Y3Si2C2 (space group I4/mmm); DFT (r2SCAN); DOS near E_F (about ±0.2 eV) 0.543 states/eV per atom; Hill shear modulus 44.20 GPa; E_VRH 115.6 GPa; elastic tensor component C11 179.8 GPa; elastic tensor component C12 74.52 GPa; elastic tensor component C13 45.14 GPa
Mg4Pd3Cu (space group Cmcm); PET-MAD-S 1.6 (machine-learned potential); Hill shear modulus 28.47 GPa; E_VRH 76.91 GPa; maximum zone-centre vibrational frequency of the computational cell 314.1 1/cm; ΔE relative to the I4/mmm configuration -0.276 meV atom⁻¹; Hill-averaged Poisson ratio 0.351; longitudinal wave velocity of the polycrystalline aggregate 4.400 km s⁻¹
Cd3BaO4 (space group Cmmm); hybrid DFT (HSE06) (remark: doubtful: it includes the strain energy of another functional's geometry); ΔE_f -1.36 eV/atom
Zr3Te2 (space group I4/mmm); rev-vdW-DF2; lowest Γ-point phonon frequency excluding acoustic modes (imaginary reported as negative) 61.93 1/cm
BC2V6 (space group R-3), +0.5% biaxial strain in the (0001) plane; BEEF-vdW; DOS near E_F (about ±0.2 eV) 0.842 states/eV per atom
HfTaMo2Ge2 (space group P4mm); DFT-PBEsol (remark: without LO-TO splitting); top zone-centre optical mode 266 1/cm
ordered Sn0.5Ge2Si0.5N4 (space group I-4); hybrid DFT (HSE06); calculated E_gap 3.21 eV
C6H6AlIO2 (space group P-1); HSE06+D3 (remark: doubtful); hole conductivity effective mass (directional harmonic mean) 3.846 m_e